{"compound": "Pd4Ge", "space_group": "P-1, #2", "system": "Cl at an interstitial site (Cl(i))", "method": "DFT (r2SCAN)", "change of the cell's net moment with one Cl atom added [μB]": 0.00}
{"compound": "(1 0 0) Tl2CdSnS4 surface", "space_group": "I-42m, #121", "method": "r²SCAN+rVV10", "surface energy [J/m2]": 0.35}
{"compound": "MgCd2Se3", "space_group": "Imm2, #44", "method": "r²SCAN+rVV10", "binding energy of a hydrogen-like donor [meV]": 29.8, "orbital radius of a hydrogen-like donor [Å]": 28.3, "static permittivity that screens a point charge": 8.5}
{"compound": "Bi15ScO24", "space_group": "Pm, #6", "method": "DFT (r2SCAN)", "density [g/cm³]": 8.79, "energy above competing phases [meV/atom]": 42, "cohesive energy [eV/atom]": 4.06}
{"compound": "Mo2Fe3Si", "space_group": "P63/mmc", "system": "(21-30) surface", "method": "DFT (r2SCAN)", "surface energy [J/m2]": 2.81}
{"compound": "Sr2PtN2", "space_group": "I4/mmm, #139", "method": "DFT (r2SCAN)", "calculated least direct gap [eV]": 0.47}
{"compound": "(1 1 1) Y2Al3Si4 surface", "space_group": "Cmce, #64", "method": "DFT (r2SCAN)", "surface energy [J/m2]": 0.95}
{"compound": "Y6Co2In", "space_group": "Immm", "method": "DFT (PBEsol)", "density [g/cm³]": 5.81, "energy above competing phases [meV/atom]": 5, "states at Fermi level [per eV per atom]": 0.74}
{"compound": "HfZr2Fe9", "space_group": "P3m1, #156", "method": "DFT (r2SCAN)", "volume [Å³/atom]": 14.2}
{"compound": "Sc5Te6", "space_group": "C2/m", "system": "(131) surface", "method": "r²SCAN+rVV10", "work function [eV]": 3.64}
{"compound": "(1 0 -1) Fe3Al3Si2 surface", "space_group": "P-1, #2", "method": "RPBE", "remark": "on (10−1), next to Al, Fe and Si", "barrier to splitting gaseous N2 in RPBE [eV]": 1.02, "barrier to splitting adsorbed N2 in RPBE [eV]": 1.89, "transition-state energy for splitting N2 in RPBE [eV]": 1.02}
{"compound": "(11-20) Mg2MnWO6 surface", "space_group": "R3, #146", "method": "DFT (r2SCAN)", "adsorption energy of CO on a metal or metalloid ion [eV]": -0.46}
{"compound": "Tl2Cu2Hf3Se8", "space_group": "C2/m, #12", "method": "hybrid DFT (HSE06)", "calculated band gap [eV]": 1.31}
{"compound": "Li2Gd2Sb2Se9", "space_group": "Pbam, #55", "method": "r²SCAN+rVV10", "remark": "the magnetic order is undecided", "largest atomic moment [μB]": 7.00, "magnetisation [T]": 0.00, "lead of parallel spins over the best other order [meV per magnetic atom]": -2}
{"compound": "LaPdSbO6", "space_group": "P312", "method": "DFT (r2SCAN)", "bulk modulus [GPa]": 147}
{"compound": "Sr2CoTaO6", "space_group": "Fm-3m, #225", "method": "r²SCAN+U", "formation energy [eV/atom]": -2.87}
{"compound": "V3PdCu", "space_group": "P4/nmm, #129", "method": "DFT (r2SCAN)", "bulk modulus [GPa]": 159}
{"compound": "ZrSnF6", "space_group": "P2/c, #13", "method": "r²SCAN+rVV10", "bulk modulus [GPa]": 50}
{"compound": "(1 1 1) L12 PdCu3 surface", "method": "PET-MAD, on structures that it relaxed and DFT didn't", "remark": "on (111), next to Pd", "barrier to splitting gaseous H2 by a learned potential, which relaxed the structures [eV]": 0.00, "barrier to splitting adsorbed H2 by a learned potential, which relaxed the structures [eV]": 0.20, "transition-state energy for splitting H2 by a learned potential, which relaxed the structures [eV]": 0.00}
{"compound": "KScHBP2O9", "space_group": "P-1", "method": "DFT (r2SCAN)", "shear modulus [GPa]": 33, "Young's modulus [GPa]": 84}
{"compound": "Ca3IrSn3", "space_group": "C2/m, #12", "method": "DFT (r2SCAN)", "energy of the cheapest swap of two unlike atoms [eV]": 1.53}
{"compound": "ordered Mg0.2Zn0.8S", "space_group": "I-4, #82", "system": "ion: Mn2+, site: Zn", "method": "r²SCAN+U, scaled to measurement", "energy of Mn²⁺'s emission from r2SCAN+U [eV]": 2.216}
{"compound": "CrB-type ZrPd", "method": "DFT (r2SCAN)", "volume [Å³/atom]": 19.0}
{"compound": "(0 0 1) PrZnAl surface", "space_group": "C2/m, #12", "method": "DFT (r2SCAN)", "adsorption energy of whole CO2 in r2SCAN [eV]": -1.88}